crystal & system & method & remark & ⁷¹Ga quadrupolar coupling constant C_Q [MHz] \\
\hline
a-InGaZnO4 at a low density of 5.53 g/cm³ & Ga atom (bonded to 4 O; 3.89 Å from the defect) at an O vacancy holding one H (charge -1; as H on metal; the missing O was bonded to 1 Ga and 3 Zn; nearest metals Zn at 2.0 Å, Ga at 2.2 Å, Zn at 2.5 Å, Zn at 2.5 Å and Zn at 2.7 Å) & LAK on r2SCAN geometries & such values missed their lab check; a learned potential made the glass; it may ionize in a larger cell; metals trap two of the electrons, and in HSE06 such forms are almost never as stable as charge +1 & 12.3 \\